Simulation summary

- Cu (fcc) sigma-7 (321)[$\bar{1}$11] symmetric tilt grain boundary with P solute, solute at the most compressed Cu site of the GB, 1 atom per 0.96 nm²: r2SCAN (remark: this method missed its lab check) segregation energy relative to a substitutional site in bulk Cu (negative = favorable segregation) -0.90 eV